Calculated properties

Compound & Space group & System & Method & Remark & ΔV/V [%] \\
\hline
beta-NaS & - & at p = 2 GPa & GGA-PBE & - & -6.684 \\
Hf$_4$Mo$_2$BN & No. 164 & at p = 16 GPa & GGA-PBE & - & -7.754 \\
ScHf5 & P-62m & at 4 GPa & GGA-PBE & - & -3.747 \\
TaNb$_2$N$_3$ & No. 164 & at p = 5 GPa & r²SCAN & - & -1.465 \\
B$_6$N$_5$P & No. 187 & at p = 4 GPa & r2SCAN+D3(BJ) & - & -8.268 \\
Ta$_5$CN$_4$ & No. 166 & at p = 4.5 GPa & GGA-PBEsol & - & -1.271 \\
Sr$_2$TiRuO$_6$ & No. 123 & at p = 4.5 GPa & r²SCAN & - & -2.232 \\
VSi$_5$C$_6$ & No. 115 & at p = 7.5 GPa & GGA-PBEsol & - & -3.182 \\
ordered In$_{0.5}$Sc$_{0.5}$N & No. 156 & at p = 6 GPa & GGA-PBEsol & - & -4.145 \\
YNbO$_4$ & No. 115 & at p = 4 GPa & GGA-PBEsol & - & -2.131 \\
LaScNiO$_4$ & No. 107 & at p = 2 GPa & GGA-PBEsol & - & -1.189 \\
Sr$_2$TiMnO$_6$ & No. 123 & at p = 12 GPa & GGA-PBEsol & not the ground state & -5.533 \\
GaInNAs & No. 160 & at p = 1 GPa & rVV10 & - & -1.956 \\
In$_2$NBr & No. 160 & at p = 2 GPa & GGA-PBEsol & - & -5.874 \\
LaRu$_3$Si$_2$ & No. 191 & at p = 8 GPa & GGA-PBE & - & -4.165 \\
BaZrO2Cl2 & P4mm & at 8 GPa & GGA-PBEsol & - & -11.92 \\